rearranged form of α-cristobalite SiO2(101) with NH2, recoil ejection of O from the surface, O bonded to 2 Si atoms of the slab and 2.29 Å lower than the highest atom, initial velocity along the outward normal, 1.63 nm² supercell, T = 0 K by r²SCAN molecular dynamics (remark: not checked against measurements) → outward kinetic energy left to the O once it has escaped (estimated after a recoil of 12.33 eV) 1.04 eV, outward kinetic energy left to the O once it has escaped (estimated after a recoil of 13.57 eV) 2.66 eV